DFT results

Q: What does HSE06 hybrid DFT give for La₃In₃Sc₂O₁₂ (space group R3, rhombohedral)?
A: The energy of formation is -2.85 eV/atom.